Task: estimate the LAK ΔSCF on r²SCAN geometries result for a Zn atom (neighbours O at 1.95, 2.11 and 2.23 Å; H at 1.73 Å; nearest metal Zn at 2.67 Å; 1.66 Å from the defect) at an O vacancy with one H 2.3 Å away (charge -1; as H on metal; the missing O was bonded to 1 Ga and 3 Zn; the metals nearest to the vacant site are Ga at 1.5 Å, Zn at 1.7 Å, Zn at 1.7 Å, Zn at 2.6 Å and In at 3.4 Å) in amorphous phase of In-Ga-Zn-O with 1:3:6 cation stoichiometry (remark: not checked against measurements; a learned potential made the glass; metals trap two of the electrons, and in HSE06 such forms are almost never as stable as charge +1; without the cell's charged background, about 0.2 eV higher per unit of positive charge).
Answer: EB(Zn 2p) − ⟨EB(Zn 2p, defect-free film)⟩ 0.18 eV

Q: What does rev-vdW-DF2//r²SCAN+rVV10 give for the removal of one surface atom as SiBr4(g) on initially clean β-Si3N4(10-10) with 3.0 N/nm² replaced by Br (3 Br per N) (1.32 nm² cell) (remark: not checked against measurements; a rebuilt layer, which a real surface needn't reach; an upper bound; this coverage is unstable against its neighbours, or a lower structure was missed)?
A: The removal energy at the easiest site found, with any ligands taken from the surface is 5.52 eV.

Task: estimate the rev-vdW-DF2 result for CH3* on CO-precovered Mo(321), 9.0 CO nm⁻² (1.11 nm² cell) (remark: this method missed its lab check on clean surfaces; the layer has a lower arrangement that the search missed; the search may have missed a lower arrangement of the layer).
Answer: energy of adsorption (negative = exothermic) -2.36 eV

Q: What does PBE0-D3(BJ)/SMD//B3LYP-D4 give for the aqueous cleavage of the Si-Si bond of Si(SiH3)2F-SiH3 (a cluster model of silicon) by HF with H3O⁺ (3 further explicit waters, etchant at 1 mol/L, its parts already together, associative path) (remark: this method missed its lab check; in ωB97M-V/SMD it lies below a neighboring minimum, so is no barrier from that side)?
A: The Gibbs free energy of the first transition state (Si-F bond formation and 2 H transfers) relative to the separated reactants at 25 °C is 63.3 kJ mol⁻¹.

Q: What does r²SCAN with semicore states give for a Zn atom (bonded to 4 O at 1.93 to 2.04 Å) in amorphous In-Ga-Zn oxide (In:Ga:Zn = 1:1:2) (defect-free, quenched sample 7) (remark: such values missed their lab check; a learned potential made the glass)?
A: The ⁶⁷Zn NMR quadrupolar coupling parameter C_Q is -9.7 MHz.

Task: estimate the PBEsol ΔSCF on r²SCAN+rVV10 geometries result for a surface Pt atom (bonded to 9 Pt, and to C of the adsorbate; 0.2 Å above the adsorbate-free surface's top heavy atom; Pt-Pt 2.73 to 2.96 Å, Pt-adsorbate C 2.05 Å; one of 4 alike) beside reacted Mo(CO)6 (split into C5MoO5 (on Pt) and CO (on Pt)) on uncovered (111) face of platinum (coverage 0.94 per nm²) (remark: its lab check passed, but had no case like this; other products may be lower).
Answer: Pt 4f7/2 core-level binding energy relative to EF (calibrated against one experimental peak) 71.19 eV and Pt 4f7/2 relative binding energy (substrate line set to zero) 0.12 eV

Q: What does RPBE//rev-vdW-DF2 give for Cu(dmap)2 adsorbed on Al-terminated θ-CuAl2(001) precovered with 10.9 O per nm² (1.83 nm² cell, dmap: 1-dimethylamino-2-propoxide) (remark: the same calculation in rev-vdW-DF2 missed its lab check on clean surfaces; the surface itself rearranges; the layer rearranges into a higher form than its reference, and a lower one may exist; an adsorbed state may be short-lived; it may split as it lands; the layer has a lower arrangement that the search missed)?
A: The energy of adsorption (negative = exothermic) is -1.70 eV.

Q: What does PBEsol on HSE06 geometries give for a Li–Zn defect pair (LiAl–ZnAl) in 2H-AlN (charge 0, spin 3/2, about Cs symmetry)?
A: The net unpaired spin on all aluminum atoms combined is 0.06 electrons, the net unpaired spin on all lithium atoms combined is 0.09 electrons, the net unpaired spin on all nitrogen atoms combined is 2.79 electrons and the net unpaired spin on all zinc atoms combined is 0.07 electrons.

Q: What does RPBE//r²SCAN+rVV10 give for the reaction Pd(acac)* + Cl* + Hacac(g) → Pd(acac)2* + HCl(g) at a top Pd atom (originally bonded to 4 Cl) on α-PdCl2 (110) surface (1.55 nm² cell) (remark: not checked against measurements; a state may be metastable)?
A: The reaction energy of the ligand's uptake is 1.01 eV.

Task: estimate the PBEsol result for the Si impurity on the (111) surface of cubic Rh (space group No. 225) (unreconstructed, with the B step (close-packed, with a triangular microfacet), on the vicinal (332) surface with terraces 12.3 Å wide, one Si per 8.0 Å of step, with Si in place of a top-layer Rh atom in the terrace's middle).
Answer: height h above the ideal (unrelaxed) terrace -0.16 Å and shortest silicon-rhodium distance 2.54 Å

Q: What does r²SCAN-D4//ωB97X-D3(BJ) give for the gas-phase protolysis GaH(CH3)2 + H2 → GaH2(CH3) + CH4 (remark: the same calculation in ωB97M-V missed its lab check on activation energies)?
A: The activation enthalpy at 298 K relative to the separated reactants on the singlet surface is 112.6 kJ mol⁻¹.

Task: estimate the G0W0@ωB97X-D3(BJ)//ωB97X-D3(BJ) result for gaseous MoCl5(NHMe) (name: pentachloro(methylamido)molybdenum) (remark: not checked against measurements).
Answer: binding energy of occupied level 13, counted from the highest, with levels of like energy grouped 14.6 eV, binding energy of occupied level 14, counted from the highest, with levels of like energy grouped 16.0 eV, binding energy of occupied level 15, counted from the highest, with levels of like energy grouped 16.2 eV, binding energy of occupied level 16, counted from the highest, with levels of like energy grouped 17.8 eV, binding energy of occupied level 17, counted from the highest, with levels of like energy grouped 22.7 eV and binding energy of occupied level 18, counted from the highest, with levels of like energy grouped 24.4 eV

Q: What does r²SCAN on HSE06 geometries give for Ni on Zr's site in monoclinic ZrO2 (space group P21/c) (charge +1, spin 1/2, about C1 symmetry) (remark: a lower, rearranged state exists)?
A: The net unpaired spin on all nickel atoms combined is -0.01 electrons, the net unpaired spin on all oxygen atoms combined is 1.03 electrons and the net unpaired spin on all zirconium atoms combined is -0.03 electrons.

Task: estimate the r2SCAN result for layered hexagonal (held flat) Al0.67Sc0.33N with Zn on 2.08% of the cation sites and Si on 2.08% of the cation sites (stress-free, one quasi-random Al30Sc16SiZnN48 cell) (remark: not checked against measurements).
Answer: total energy difference with respect to the wurtzite phase 91.1 meV per formula unit

Q: What does r2SCAN give for a Mg–N defect pair (MgB–NB) in hexagonal BN (at the measured lattice, charge +1) (remark: such values missed their lab check, which had only other elements)?
A: The B 1s BE(defective) − BE(pristine), initial state only, single atom, higher-valued of 2 kinds of site at 3.7 Å from the defect centre is 1.73 eV and the defect-induced change in the 1s binding energy of one boron atom 4.2 Å from the center of the defect (initial-state model, relative to the perfect crystal) is 1.59 eV.

Task: estimate the ωB97X-D3(BJ) result for the protonolysis reaction SiHCl2I(g) + HI(g) → SiHClI2(g) + HCl(g).
Answer: r(Si–I) for the bond formed in the first product 2.40 Å, Si-I Mayer BO (bond formed, product 1) 1.21, Hirshfeld partial charge on the Si atom of the first product 0.25 e, r_H–Cl (new bond in product 2) 1.28 Å and H-Cl Mayer BO (bond formed, product 2) 0.99